First-principles data

Sr2AgO3 [Immm]; r²SCANh; maximum local magnetic moment 0.25 Bohr magnetons; μ_0M_s 0.00 T
MnNb₂O₆ [Pbcn]; HSE06; calculated smallest valence-to-conduction band separation at the same k-point 3.46 eV
Bi2AsS2 [C2/m]; r²SCAN+rVV10; ΔH_f -0.30 eV/atom
OsPS [P2₁/c]; r²SCAN+rVV10; modulus of elasticity in shear 147 GPa; Young modulus 358 GPa
perovskite LaInO₃; DD-r²SCANH with spin-orbit coupling; E_g^dir − E_g (DD-r2SCANH) 0.00 eV
Ba₆ZrO₈ [Fm3̄m]; r²SCAN+rVV10; ΔH_f -3.05 eV/atom
CsPaO3 [Pm-3m], (100) surface; r²SCAN (remark: may be polar); E_surf 1.19 J/m^2
(001) Rb₂SbBr₅ surface [Pnma]; r²SCAN+rVV10; E_surf 0.16 J/m^2